CaMgSi2Ge (space group Pm) by PET-OMAD-S (machine-learned potential) => Voigt–Reuss–Hill shear modulus 15.86 GPa, Young's modulus (Voigt–Reuss–Hill average) 42.88 GPa, maximum zone-centre phonon frequency ω<sub>max</sub> of the modelled cell 400.4 cm-1, energy relative to the composition-weighted average of CaMgSi<sub>3</sub> and CaMgGe<sub>3</sub> in their Pmn21 forms 10.41 meV per atom, VRH Poisson's ratio 0.351, isotropic aggregate V<sub>P</sub> 4.967 km s⁻¹
P<sub>3</sub>S<sub>2</sub>TeY<sub>6</sub> (space group C2/m) by DFT-PBEsol => DOS near E<sub>F</sub> (about ±0.4 eV) 0.330 states/eV per atom, Voigt–Reuss–Hill shear modulus 55.54 GPa, Young's modulus (Voigt–Reuss–Hill average) 137.6 GPa, maximum zone-centre phonon frequency ω<sub>max</sub> of the modelled cell 350.9 cm-1, energy relative to the composition-weighted average of Y<sub>2</sub>PTe and Y<sub>2</sub>PS in their R-3m forms 33.51 meV per atom, VRH Poisson's ratio 0.239
HfO<sub>4</sub>Zr (space group P2<sub>1</sub>/m) by DFT-PBEsol => mean Zr-site bond distance (CN = 5) 2.035 Å
Au<sub>4</sub>Y (space group I4/mmm) by DFT-PBEsol => volume 19.7 A^3/atom
GeSSeSn (space group Pmmn) by BEEF-vdW (remark: doubtful: it relaxed to a cell whose proportions differ from the given one's by over 8%) => average electron effective mass 0.20 m₀
BC<sub>2</sub>Mg<sub>2</sub> (space group I4/mmm) by rev-vdW-DF2 => DOS near E<sub>F</sub> (about ±0.4 eV) 0.197 states/eV per atom, Voigt–Reuss–Hill shear modulus 46.66 GPa, Young's modulus (Voigt–Reuss–Hill average) 122.3 GPa, maximum zone-centre phonon frequency ω<sub>max</sub> of the modelled cell 1454 cm-1, VRH Poisson's ratio 0.310, isotropic aggregate V<sub>P</sub> 8.390 km s⁻¹
MgCdTe2 (space group R3m) by DFT (LDA) => computed direct band gap 1.089 eV
MgSb<sub>2</sub>Zn<sub>2</sub> (space group P-3m1) by MS2 (remark: doubtful: it includes the strain energy of another functional's geometry) => formation enthalpy -0.10 eV per atom